With r2SCAN+rVV10, we obtain for monoclinic As3 Ba1 Zn1 Zr1 [P2₁/m] a states at the Fermi level of 0.40 per eV per atom.